DFT results

CaHfO2Se in Amm2, under an applied pressure of 10 GPa
functional: PBE0@PBE
calculated direct band gap: 4.582 eV